PBEsol run on Sn2CGe [Pmm2, No. 25] finished: formation energy = 0.60 eV per atom
TPSS run on In3Ga4P7 [R3m, No. 160] (remark: doubtful: it includes the strain energy of another functional's geometry) finished: formation energy = -0.28 eV per atom
PBEsol run on TaWCo3Cu [R3m, No. 160] (remark: doubtful: it includes the strain energy of another functional's geometry) finished: formation energy = 0.00 eV per atom
PBE+D3 run on Ba2CuTe3 [P-6, No. 174] (remark: doubtful: it includes the strain energy of another functional's geometry) finished: formation energy = -0.72 eV per atom
r²SCAN+rVV10 run on Au2GeS3 [Cc, No. 9] (remark: doubtful: it includes the strain energy of another functional's geometry) finished: formation energy = -0.13 eV per atom
PET-OMAD-S (machine-learned potential) run on SiGe [I-4m2, No. 119] finished: formation energy = 0.22 eV per atom
AM05 run on CoNi3Sn4 [R3] (remark: doubtful: it includes the strain energy of another functional's geometry) finished: formation energy = -0.10 eV per atom
RPBE run on B2Te5 [I4/m] finished: formation energy = 0.17 eV per atom
PBEsol+D3 run on MgGeN2 [P3m1, No. 156] (remark: doubtful: it includes the strain energy of another functional's geometry) finished: formation energy = -0.53 eV per atom
PBEsol run on LaSi2NbO8 [I-4m2] (remark: doubtful: it includes the strain energy of another functional's geometry) finished: formation energy = -2.81 eV per atom
PBE run on HfZr3N4 [Cmmm, No. 65] finished: formation energy = -1.76 eV per atom
PBEsol run on PbCaZr2O6 [P4/mmm, No. 123] finished: formation energy = -2.84 eV per atom
PBE run on cubic spinel CuCr2O4 finished: formation energy = -1.63 eV per atom; vs experiment: CuCr2O4 (I41/amd): formation enthalpy = -1293 kJ/mol (298 K)
PET-OMAD-S (machine-learned potential) run on NbWTiS6, ultrathin sheet finished: formation energy = -1.05 eV per atom
PBE run on NbWO4 [I-4m2, No. 119] finished: formation energy = -2.16 eV per atom
PBE+D3(BJ) run on InGaS2 [P-6m2] finished: formation energy = -0.63 eV per atom
PBE run on HfZrO4 [Pc, No. 7] finished: formation energy = -3.50 eV per atom
PBE+D3(BJ) run on CaHgH3F [Amm2, No. 38] finished: formation energy = -0.69 eV per atom
PET-OMat-S (machine-learned potential) run on Fe5Co3Pd2 [P4/mmm, No. 123] finished: formation energy = -0.03 eV per atom
LDA run on Sn4SSeTe2 [Pm, No. 6] (remark: doubtful: it includes the strain energy of another functional's geometry) finished: formation energy = -0.35 eV per atom
optB88-vdW run on Mn2Ge2Se2TeS [Pm, No. 6] (remark: not the ground state; doubtful: it includes the strain energy of another functional's geometry) finished: formation energy = -0.25 eV per atom
LDA run on La3Zr3In2C2 [P-4m2] (remark: doubtful: it includes the strain energy of another functional's geometry) finished: formation energy = -0.30 eV per atom
PBEsol run on LiAgSe [F-43m] finished: formation energy = -0.65 eV per atom
SevenNet-l3i5 (machine-learned potential) run on CsLaTi2Te6 [P-6m2, No. 187] finished: formation energy = -0.89 eV per atom
r²SCAN+D3(BJ) run on Sb2Te3 [R-3m] finished: formation energy = -0.13 eV per atom; vs experiment: formation enthalpy = -0.117 eV/atom (rhombohedral, 298 K)
PET-OMat-S (machine-learned potential) run on Lu2PdGa8 [P4/mmm, No. 123] finished: formation energy = -0.48 eV per atom
PBE run on RuNiSi4 [R-3m] (remark: doubtful: it includes the strain energy of another functional's geometry) finished: formation energy = -0.32 eV per atom
MACE-MPA-0 (machine-learned potential) run on Pb2NbZrO6 [P4/mmm] finished: formation energy = -2.31 eV per atom
MACE-MPA-0 (machine-learned potential) run on PtFeCoNi [Pmm2] finished: formation energy = -0.07 eV per atom
PET-OMat-S (machine-learned potential) run on Cs2BaSi4 [Ima2, No. 46] finished: formation energy = -0.11 eV per atom
MACE-MPA-0 (machine-learned potential) run on PtNi3Al4 [Pm, No. 6] finished: formation energy = -0.67 eV per atom
PBE run on TiSnS2Se2 [P3m1, No. 156] (remark: doubtful: it includes the strain energy of another functional's geometry) finished: formation energy = -0.73 eV per atom